First-principles data

Crystal, Symmetry, Method, Density of states within about 0.2 eV of the Fermi energy [states/eV per atom], Spin polarisation of the electronic states near the Fermi level [%], Maximum site-projected spin moment [Bohr magnetons]
rhombohedral TiMgSnTe4, "R3m, No. 160", vdW-DF-C09, 0.493, 55.04, 0.361